Simulation summary

Q: What does r2SCAN give for a (110)-oriented surface of ordered RbCl0.5Br0.5 (P4/mmm) (5.8 Å film)?
A: The computed band-gap energy is 4.70 eV.

Task: estimate the LDA result for Zr2Hf2S5Se3 (Cm).
Answer: computed band-gap energy 0.27 eV

Task: estimate the HSE06 result for ScBiSTe2 (R3m).
Answer: computed band-gap energy 0.84 eV

Q: What does HSE06@PBE give for a (110)-oriented surface of AlNaK2F6 (Fm-3m) (8.6 Å film)?
A: The computed band-gap energy is 7.42 eV.